Formula	Case	Functional	Remark	Result
clean Co(0001)	Si atom (in C3H7ClSi; bonded to C and Cl, and to 2 Co of the surface) of reacted Si(nPr)Cl3 (split into C3H7ClSi (on Co) and 2 × Cl (on Co)), coverage 1.19 per nm²	RPBE ΔSCF on r2SCAN+rVV10 geometries	its lab check passed, but had no case like this; other products may be lower	Si 2p3/2 core-level binding energy (CLBE, Fermi-level reference, aligned to one measured peak) 99.86 eV
Si(100)-(2×1), with one Cl on each dimer atom	surface Si atom (bonded to Cl and 2 Si, and to C of the adsorbate; 1.9 Å below the adsorbate-free surface's top heavy atom; one of 2 alike) beside reacted CF2 (inserted into a surface Si-Si bond), coverage 0.85 per nm²	r2SCAN ΔSCF on r2SCAN+rVV10 geometries	other products may be lower	Si 2p3/2 core ionization energy (relative to the vacuum level of the surface with no adsorbate, calibrated using one experimental peak) 105.89 eV; Si 2p3/2 core-level shift with respect to the substrate line 0.97 eV; initial-state contribution to the Si 2p3/2 core-level shift relative to the substrate peak 0.52 eV; Si 2p3/2 core-level shift from the substrate line (final-state part only) 0.45 eV
α-cristobalite SiO2(101) with 4.9 Si-H per nm²	surface Si atom (bonded to 4 O; 1.0 Å below the surface's top heavy atom; one of 4 alike)	PBEsol ΔSCF on r2SCAN+rVV10 geometries	its lab check passed, but had no case like this	Si 2p3/2 photoelectron peak position on a vacuum-referenced binding-energy scale calibrated with one experimental line 108.16 eV; Si 2p3/2 core-level shift with respect to the substrate line 0.03 eV
hydroxylated (0001) surface of α-Al2O3 with a bridging OH density of 15.3 nm⁻²	Si atom (in C8H11O2Si; bonded to 2 O and C, and to O of the surface) of the adsorbed product of the step O-H* + SiPh(OMe)3 → O-SiPh(OMe)2* + MeOH, coverage 0.73 per nm²	PBEsol ΔSCF on r2SCAN+rVV10 geometries	its lab check passed, but had no case like this; the product may have lower forms	Si 2p3/2 core ionization energy (relative to the vacuum level of the surface with no adsorbate, calibrated using one experimental peak) 106.18 eV
clean Mo(110)	Si atom (bonded to 4 Cl) of intact adsorbed SiCl4, coverage 0.89 per nm²	r2SCAN ΔSCF on r2SCAN+rVV10 geometries	its lab check passed, but had no case like this; at best metastable, as a reacted form is lower	Si 2p3/2 core-level binding energy (CLBE, Fermi-level reference, aligned to one measured peak) 103.28 eV
bare (001) surface of C54-TiSi2	surface Si atom (bonded to 2 Si and 4 Ti, and to C of the adsorbate; level with the adsorbate-free surface's top heavy atom) beside reacted hexafluorobutadiene (split into C4F3 (on Si and Ti) and 3 × F (on Ti)), coverage 0.64 per nm²	RPBE ΔSCF on r2SCAN+rVV10 geometries	its lab check passed, but had no case like this; the thin slab distorts; the surface is metastable, as it has a lower form; other products may be lower	Si 2p3/2 core-level binding energy (CLBE, Fermi-level reference, aligned to one measured peak) 99.51 eV; Si 2p3/2 core-level shift with respect to the substrate line 0.44 eV
NH2/NH-terminated a-Si3N4 (4.3 NH2 nm⁻², 4.3 NH nm⁻²)	surface Si atom (bonded to 3 N, and to O of the adsorbate; 2.3 Å below the adsorbate-free surface's top heavy atom) beside reacted benzaldehyde (inserted into a surface Si-N bond), coverage 0.86 per nm²	r2SCAN ΔSCF on r2SCAN+rVV10 geometries	its lab check passed, but had no case like this; one small patch, and a learned potential made the glass; the surface is metastable, as it has a lower form; other products may be lower	Si 2p3/2 core ionization energy (relative to the vacuum level of the surface with no adsorbate, calibrated using one experimental peak) 105.45 eV; Si 2p3/2 core-level shift with respect to the substrate line 0.22 eV; initial-state contribution to the Si 2p3/2 core-level shift relative to the substrate peak 0.02 eV; Si 2p3/2 core-level shift from the substrate line (final-state part only) 0.20 eV
clean NiSi(010) surface (indexed in Pnma with b as the shortest axis)	surface Si atom (bonded to H, 4 Ni and Si; 0.1 Å above the adsorbate-free surface's top heavy atom) beside reacted HF (split into F (on Si) and H (on Si)), coverage 0.89 per nm²	PBEsol ΔSCF on r2SCAN+rVV10 geometries	its lab check passed, but had no case like this; the thin slab distorts; the surface is metastable, as it has a lower form; other products may be lower	Si 2p3/2 core-level binding energy (CLBE, Fermi-level reference, aligned to one measured peak) 99.30 eV; Si 2p3/2 core-level shift with respect to the substrate line -0.47 eV
gaseous silicon difluoride (SiF2)	Si atom (bonded to 2 F), isolated molecule	HSE06 ΔSCF on r2SCAN+rVV10 geometries	-	Si 2p3/2 photoelectron peak position on a vacuum-referenced binding-energy scale calibrated with one experimental line 110.35 eV; ΔEB(Si 2p3/2) relative to Si bound to 4 H in SiH4(g) 3.25 eV
Ru(0001) with a quarter monolayer of atomic oxygen adsorbed at hcp hollows in a (2×2) arrangement	Si atom (bonded to 3 C and Cl) of intact adsorbed SiMe3Cl, coverage 0.99 per nm²	PBEsol ΔSCF on r2SCAN+rVV10 geometries	its lab check passed, but had no case like this; at best metastable, as a reacted form is lower	Si 2p3/2 core-level binding energy (CLBE, Fermi-level reference, aligned to one measured peak) 101.08 eV
hydroxylated monoclinic HfO2(-111), with 2.3 terminal OH and 2.3 bridging OH per nm²	Si atom (bonded to O and 3 C) of intact adsorbed SiMe3(OEt), coverage 0.76 per nm²	HSE06 ΔSCF on r2SCAN+rVV10 geometries	its lab check passed, but had no case like this	Si 2p3/2 core ionization energy (relative to the vacuum level of the surface with no adsorbate, calibrated using one experimental peak) 106.45 eV
pristine CoSi2(111) terminated by a complete Si–Co–Si triple layer	surface Si atom (bonded to Co, and to F and N of the adsorbate; 0.6 Å above the adsorbate-free surface's top heavy atom) beside reacted NF3 (split into N (on Co and Si) and 3 × F (on Si)), coverage 0.91 per nm²	r2SCAN ΔSCF on r2SCAN+rVV10 geometries	its lab check passed, but had no case like this; other products may be lower	Si 2p3/2 core-level binding energy (CLBE, Fermi-level reference, aligned to one measured peak) 100.38 eV; Si 2p3/2 core-level shift with respect to the substrate line 0.99 eV; initial-state contribution to the Si 2p3/2 core-level shift relative to the substrate peak 0.50 eV; Si 2p3/2 core-level shift from the substrate line (final-state part only) 0.49 eV
(100)-oriented Si0.5Ge0.5 in the 2×1 dimer reconstruction with one chemisorbed H at every dimer atom	surface Si atom (bonded to Si and 2 Ge, and to O of the adsorbate; 0.1 Å below the adsorbate-free surface's top heavy atom) beside reacted acetic acid (turned into C2H5O2 (with H from the slab, on Si)), coverage 0.82 per nm²	r2SCAN ΔSCF on r2SCAN+rVV10 geometries	one random arrangement of the alloy; other products may be lower	Si 2p3/2 core ionization energy (relative to the vacuum level of the surface with no adsorbate, calibrated using one experimental peak) 104.78 eV; Si 2p3/2 core-level shift with respect to the substrate line 0.82 eV; initial-state contribution to the Si 2p3/2 core-level shift relative to the substrate peak 0.49 eV; Si 2p3/2 core-level shift from the substrate line (final-state part only) 0.33 eV
clean TiN(100)	Si atom (bonded to 3 H and N, and to N of the surface) of intact adsorbed SiH3(NiPr2), coverage 0.86 per nm²	RPBE ΔSCF on r2SCAN+rVV10 geometries	its lab check passed, but had no case like this	Si 2p3/2 core-level binding energy (CLBE, Fermi-level reference, aligned to one measured peak) 101.55 eV